Calculated properties

When TeO3 (R-3c) is calculated with DFT (PBE), the ρ is 5.97 g/cm^3, the E$_{hull}$ (compound itself excluded from the hull) is 25 meV per atom and the cohesion energy is 3.70 eV/atom. When it is measured, the density is 5.07 g/cm³.
We ran r2SCAN+rVV10 on BaO$_{3}$Te (No. 160) and found that its ρ is 6.12 g/cm^3, its E$_{hull}$ (compound itself excluded from the hull) is 97 meV per atom and its cohesion energy is 4.71 eV/atom.
When AgO$_{6}$TaW (No. 146) is calculated with DFT (r2SCAN), the ρ is 8.14 g/cm^3, the E$_{hull}$ (compound itself excluded from the hull) is 26 meV per atom and the cohesion energy is 6.23 eV/atom.
When orthorhombic ammonia borane (BH$_{6}$N) is calculated with DFT (PBE), the ρ is 0.70 g/cm^3, the E$_{hull}$ (compound itself excluded from the hull) is 32 meV per atom and the cohesion energy is 3.42 eV/atom. Measurements on it find a density of 0.7799 g/cm³ (orthorhombic (low-temperature), 200 K, from measured cell).
We ran DFT (r2SCAN) on FeHPt$_{3}$ (No. 221) and found that its ρ is 17.16 g/cm^3, its E$_{hull}$ (compound itself excluded from the hull) is 158 meV per atom, its cohesion energy is 4.89 eV/atom and its total DOS at the Fermi energy is 0.44 per eV per atom.
We ran DFT (PBE) on AlAsLi$_{8}$ (No. 166) and found that its ρ is 1.62 g/cm^3, its cohesion energy is 2.22 eV/atom and its total DOS at the Fermi energy is 0.31 per eV per atom.
We ran DFT (r2SCAN) on Eu$_{2}$Nb$_{2}$O$_{10}$Zr (No. 88) and found that its ρ is 6.59 g/cm^3, its E$_{hull}$ (compound itself excluded from the hull) is 23 meV per atom and its cohesion energy is 6.67 eV/atom.
We ran r2SCAN+rVV10 on Sb$_{3}$Zr$_{5}$ (No. 193) (non-spin-polarized) and found that its ρ is 7.63 g/cm^3, its cohesion energy is 5.58 eV/atom and its total DOS at the Fermi energy is 1.125 per eV per atom.
When CaCo$_{4}$O$_{5}$ (No. 36) is calculated with r2SCAN+U, the ρ is 4.60 g/cm^3.
When BiTe$_{3}$Y (No. 166) is calculated with r2SCAN+rVV10, the ρ is 6.47 g/cm^3 and the E$_{hull}$ (compound itself excluded from the hull) is 37 meV per atom. When BiTe3Y (Bi2Te2S type, R-3m) is measured, the density is 6.78 g/cm³ (directly measured density).
When F$_{6}$NbRb (No. 225) is calculated with DFT (r2SCAN), the ρ is 2.31 g/cm^3, the E$_{hull}$ (compound itself excluded from the hull) is 17 meV per atom and the cohesion energy is 4.94 eV/atom.
When ordered Mg$_{0.5}$Hg$_{0.25}$Zn$_{0.25}$Po (No. 31) is calculated with r2SCAN+rVV10, the ρ is 6.74 g/cm^3, the E$_{hull}$ (compound itself excluded from the hull) is 28 meV per atom and the cohesion energy is 2.40 eV/atom.